| Crystal | Symmetry | Functional | Result |
|---|---|---|---|
| trigonal MnSrCs₂Br₆ | P-3m1, No. 164 | r2SCAN+U+rVV10 | main component Vzz of the EFG tensor at Cs 3.17 ×10²¹ V/m²; asymmetry parameter η of the Cs EFG tensor 0.00; Cs NQCC (absolute value) 0.263 MHz; Cs NQR frequency ν_NQR (highest line) 0.056 MHz; main component Vzz of the EFG tensor at Sr -4.14 ×10²¹ V/m²; asymmetry parameter η of the Sr EFG tensor 0.00 |
| monoclinic WU₃Cs₂O₁₂ | C2/m, No. 12 | r2SCAN+U | energy above the hull (EAH) 4 meV per atom; density 6.74 g/cm^3 |
| orthorhombic ZnCo₅Sc₁₂ | Immm, No. 71 | r2SCAN | closest Co–Co contact distance 2.18 Å; first-neighbor distance r(Sc–Co) 2.51 Å; first-neighbor distance r(Sc–Zn) 2.95 Å |
| monoclinic GaAuS₂ | Pc, No. 7 | r2SCAN | first-neighbor distance r(Ga–S) 2.24 Å; first-neighbor distance r(Au–S) 2.31 Å |
| monoclinic Sn₆In₂Mg | C2/m, No. 12 | r2SCAN | worst-axis ρ0λ 340 ×10⁻¹⁶ Ω m² |
| KNi4(PO4)3 | Pnnm | r2SCAN+U | average volume of potassium atoms by Bader partitioning 19.8 Å³; average volume of nickel atoms by Bader partitioning 9.4 Å³; average volume of phosphorus atoms by Bader partitioning 2.8 Å³; average volume of oxygen atoms by Bader partitioning 14.1 Å³ |
| triclinic C₂₀H₁₈Br₂O₄ | P-1, No. 2 | r2SCAN+rVV10 | 2p orbital population per C atom (occupied states) 2.7; mean energy of the filled carbon 2p states measured from the valence band edge -4.68 eV; 1s orbital population per H atom (occupied states) 0.7; mean energy of the filled hydrogen 1s states measured from the valence band edge -5.35 eV; 2p orbital population per O atom (occupied states) 4.4; mean energy of the filled oxygen 2p states measured from the valence band edge -3.59 eV |
| NaYIn4S8 | R3m | r2SCAN | energy above the hull (EAH) 51 meV per atom; cohesive energy Ec 3.85 eV atom⁻¹; density 4.06 g/cm^3 |